DFT results

Compound, Space group, Method, Formation energy [eV/atom]
GeO₃₂TiW₇Y₇, P1, r²SCAN+U, -2.85